Calculated properties

| compound | symmetry | method | ρλ figure of merit along the worst transport axis [×10⁻¹⁶ Ω m²] |
|---|---|---|---|
| Sr2Au3Zn5 | P-4m2 | r2SCAN | 32.9 |